- CoNi15Cu4 (Cmme): DFT (r2SCAN) magnetic moment per atom 0.6 μ_B/atom
- LaIn2 (Imma, no. 74), (112) surface: DFT (r2SCAN) surface energy per unit area 0.8 J/m^2
- NaSn6Ge24MoTe32 (R3m, no. 160): r2SCAN+rVV10 V/N 28 Å³ per atom
- MgSe (Cmmm): DFT (r2SCAN) magnetic moment per atom 0.0 μ_B/atom